Q: What does HLE17 give for LuNbS₄ [C2/c, no. 15]?
A: The effective mass of electrons is 0.50 m_0.

Q: What does r2SCAN meta-GGA give for Cu₂HgSiSSe₃ [Cm, no. 8]?
A: The effective mass of electrons is 0.09 m_0.

Q: What does WC give for CsRbTe [P4/nmm, no. 129]?
A: The effective mass of electrons is 0.27 m_0.

Task: estimate the r2SCAN meta-GGA result for Ag₂GeSTe₂ [Cmc2₁, no. 36] (remark: doubtful: the gap is so narrow that the bands may be inverted).
Answer: effective mass of electrons 0.09 m_0

Q: What does DFT (PBEsol) give for Ba₂Al₂O₅ [I4̄2m, no. 121]?
A: The effective mass of electrons is 0.53 m_0.

Q: What does r2SCAN meta-GGA give for RbKI2O6 [Pm]?
A: The effective mass of electrons is 0.49 m_0.

Task: estimate the DFT (PBEsol) result for Cu3Sc3SiSe8 [P-4].
Answer: effective mass of electrons 0.51 m_0

Q: What does DFT-LDA give for HgAlSbTe [R3m, no. 160]?
A: The effective mass of electrons is 0.04 m_0.

Q: What does LDA (VWN) give for Na₄AuBr₃ [Cmmm, no. 65]?
A: The effective mass of electrons is 0.35 m_0.

Task: estimate the HSE06 hybrid DFT result for Sr₃AsClBr₂ [P4/mmm, no. 123].
Answer: effective mass of electrons 0.41 m_0

Task: estimate the DFT (PBEsol) result for MgZn2CdTeSSe2 [Pm].
Answer: effective mass of electrons 0.11 m_0

Task: estimate the SCAN+rVV10 result for MgCd₂STe₂ [Cm, no. 8].
Answer: effective mass of electrons 0.14 m_0

Task: estimate the DFT (PBEsol) result for Mg₂SnGeP₄ [I4̄, no. 82] (remark: doubtful).
Answer: effective mass of electrons 0.21 m_0

Q: What does r2SCAN+D3(BJ) give for Ca₂AsPS₆ [R3, no. 146]?
A: The effective mass of electrons is 0.85 m_0.

Task: estimate the r2SCAN+D3(BJ) result for Cd₂Ga₂O₅ [R3m, no. 160].
Answer: effective mass of electrons 0.16 m_0

Task: estimate the r2SCAN+D3(BJ)-ATM result for CdHgZn₂S₄ [R3m, no. 160].
Answer: effective mass of electrons 0.14 m_0